{"formula": "stannite Ag2CdGeSe4", "sg": "I-42m", "case": "(100) surface, 5.9 Å film", "xc": "GGA-PBEsol", "surface energy [J/m²]": 0.50}
{"formula": "ordered K2.5Li0.5Sb0.5As0.5", "sg": "R3m", "xc": "HSE", "volume [Å³ per atom]": 35.5}
{"formula": "SrPdF4", "sg": "I4/mcm", "case": "Pb atom occupying a Sr lattice site, 1 in 4", "xc": "N12", "remark": "doubtful: it includes the strain energy of another functional's geometry", "substitution energy [eV]": 4.56}
{"formula": "K2HgTe2", "sg": "C2/m", "case": "(010)-oriented surface, 3.5 Å film", "xc": "SG4", "ionization potential [eV]": 4.36}
{"formula": "La3Pt3Ge", "sg": "P-1", "case": "(010)-oriented surface, 10.9 Å film", "xc": "HSE", "remark": "doubtful: it includes the strain energy of another functional's geometry", "surface energy [J/m²]": 0.76}
{"formula": "ordered In0.2Ga0.8As0.2Sb0.8", "sg": "R3m", "case": "(11-20)-oriented surface, 6.5 Å film", "xc": "r²SCAN", "surface energy [J/m²]": 0.52}
{"formula": "Hf4NbN5", "sg": "I4/m", "case": "neutral Hf vacancy, 30-atom cell", "xc": "GGA-PBEsol", "density of states within about 0.4 eV of the Fermi level [states/eV per atom]": 0.287}
{"formula": "Mn4Ga4AlIn3", "sg": "Imm2", "xc": "GGA-PBEsol", "remark": "not the ground state", "mean distance from In to its 10 nearest neighbours [Å]": 2.847}
{"formula": "CuCd2GaTe2S2", "sg": "C2", "xc": "r²SCAN+D3(BJ)", "remark": "doubtful: it includes the strain energy of another functional's geometry", "energy of mixing from CuCd2GaTe4 and CuCd2GaS4 in the I-42m structure [meV/atom]": 26.76}
{"formula": "Y2PtSi3", "sg": "Fmmm", "case": "neutral Y vacancy (next to 4 Pt and 8 Si), 24-atom cell", "xc": "HSEsol+SOC", "density of states within about 0.4 eV of the Fermi level [states/eV per atom]": 0.258}
{"formula": "FeNi6", "sg": "R-3", "xc": "PBEsol+DMFT", "theoretical band gap [eV]": 0.00}
{"formula": "Co8Ge", "sg": "I4/mmm", "case": "neutral Ge-on-Co antisite defect (next to 11 Co and 1 Ge), 27-atom cell", "xc": "r²SCAN", "density of states within about 0.4 eV of the Fermi level [states/eV per atom]": 0.820, "spin polarisation near the Fermi level [%]": -61.20, "net spin moment of the cell [μB]": 39.62, "largest spin moment on one atom [μB]": 1.871}
{"formula": "Y3GaO", "sg": "Cmcm", "case": "Cd atom occupying a Ga lattice site, 1 in 6", "xc": "optB88-vdW", "remark": "doubtful: it includes the strain energy of another functional's geometry", "substitution energy [eV]": 0.80}
{"formula": "Ta2RuNi5", "sg": "Cmmm", "xc": "HSE", "volume [Å³ per atom]": 12.4}
{"formula": "AgZnGaSe3", "sg": "Cm", "case": "(010)-oriented surface, 10.0 Å film", "xc": "HSE", "surface energy [J/m²]": 0.26}
{"formula": "Zr2Ni12Si7", "sg": "P-3", "xc": "LDA", "density of states within about 0.4 eV of the Fermi level [states/eV per atom]": 0.541}